Calculated properties

With DFT-LDA, we obtain for MnPd4Cu3 in P4/mmm a calculated Eg of 0.00 eV.